Computed values

Q: What does RPBE on rescaled r2SCAN geometries give for a pair of substitutional titanium (replacing cobalt) and interstitial carbon atoms in cubic cobalt metal (space group Fm-3m, cubic) (108-site supercell, pair separation 3.92 Å, 1 common host neighbor, C coordinated by 6 Co) (remark: not checked against measurements)?
A: The binding energy E_b (positive values indicate an attractive interaction) is -0.020 eV.

Q: What does PBEsol on rescaled r2SCAN geometries give for a pair of substitutional titanium (replacing ruthenium) and interstitial hydrogen atoms in hexagonal elemental ruthenium (space group P6₃/mmc, hexagonal) (supercell of 96 sites, pair distance 1.98 Å, 4 shared host neighbours, H with 5 neighbouring Ru) (remark: not checked against measurements)?
A: The binding energy E_b (positive values indicate an attractive interaction) is 0.167 eV.